Simulation summary

The reaction Ge-Se + NH3 → Ge-NH2 + H-Se of one molecule with one Ge-Se bond in amorphous GeSe2 (at one 2.37 Å bond picked for a low transition state, with the attacked Ge bonded to 4 Se, and the leaving Se to 2 Ge at an angle of 101° to the bond, with the molecule beside it, before it reacts) was studied in r2SCAN+rVV10 (remark: a learned potential made the glass), where its distance between the attacked Ge and the leaving Se equals 2.43 Å, its interatomic distance from the attacked Ge center to the N of the reacting molecule equals 2.21 Å, its distance d(N–H) between the molecule's N and the H being transferred equals 1.02 Å and its Se···H distance (leaving atom to transferred atom) equals 3.29 Å.